Crystal, Symmetry, Theory, "Zero-point shift of the gap at a fixed lattice, with r2SCAN's phonons [meV]", "Shift of the gap at 300 K at a fixed lattice, with r2SCAN's phonons [meV]"
aluminum orthoarsenate, "I4̄, No. 82", r²SCAN's harmonic phonons, -852, -1195
GaYBa₂Te₅, "Cmc2₁, No. 36", r²SCAN's harmonic phonons, -64, -168
luzonite-type Ga₀.₇₅Al₀.₂₅As, -, r²SCAN's harmonic phonons, -43, -105